DFT results

Calculations on an O vacancy with added H near the interface of amorphous SiO2 on amorphous InGaZnO4 (model 2) (6.6 Å into the amorphous InGaZnO4 from interface 1) with HISS (remark: one site in one model; one charge is only metastable; the passivant doesn't stay bonded at the defect; the defect moves or rebonds away from this site; an unsure charge correction; its depth differs with its charge; the same calculation in HSE06 missed its lab check) yield an Et − Ev (+3/+2), a-InGaZnO₄ of 5.87 eV.